Computed values

When zirconium germanate [Pmn21] is calculated with revPBE, the calculated smallest direct gap is 2.094 eV.
We ran DFT-PBE on AsGa2BN4 [Pm] (with the lattice vectors of InGa2BN4) and found that its calculated smallest direct gap is 1.324 eV.